Simulation summary

Formula; Symmetry; Functional; Result
trigonal In2Ga2As3Bi; P3m1, #156; DFT (PBE); density of states within about 0.2 eV of the Fermi energy 0.117 states/eV per atom
orthorhombic PtSb4; Ccce, #68; DFT-LDA; atomic volume 24.2 Å³ per atom
hexagonal TaNi6GeSi; P-6, #174; MACE-MPA-0 (machine-learned potential); bulk elastic modulus 185 GPa
PbSnAsBi; R3m; PET-MAD-S 1.6 (machine-learned potential); atomic volume 37.1 Å³ per atom